According to DD-PBE0 on HSE06 geometries, a nearest-neighbor F(O)–Sc(Hf) pair in HfO₂ (Pca2₁) (charge -1, spin 1/2, on the O site with 3 Hf at a mean 2.10 Å, about C1 symmetry, nucleus: Hf with 7 O at 2.04 to 2.26 Å, 3.25 Å from the atom with the most spin) (remark: hardly checked against measurements for such a metal; this charge is never the stable one; the electron may be partly the host's own; the orbital term is left out, and may be large; the isotropic part lacks core polarization) has a ¹⁷⁷Hf Fermi contact hyperfine interaction of 0.69 MHz and a dipolar ¹⁷⁷Hf hyperfine coupling constant T (A∥ = a_iso + 2T) of 8.45 MHz.
According to r2SCAN on r2SCAN+rVV10 geometries, a C atom (in C6H18N3Zr; bonded to 3 H and N; one of 2 alike) of the adsorbed product of the step O-Zr(NEtMe)3* + NH3 → O-Zr(NH2)(NEtMe)2* + HNEtMe (earlier: Zr(NEtMe)4 binds at O-H and loses NEtMe as HNEtMe) on hydroxylated α-cristobalite SiO₂(101) (single silanols, 4.9 OH/nm²) (coverage 0.61 per nm²) (remark: the product may have lower forms) has a Q_Bader of C (ground state) of 0.44 e, a Bader charge of C with the core hole (hole charge included) of -0.73 e, an extra electrons in the adsorbate's Bader volumes with the core hole relative to the ground state (overestimate of charge transfer) of 0.10 and a range (max − min) of C 1s shifts over like atoms in the initial-state approximation of 0.34 eV.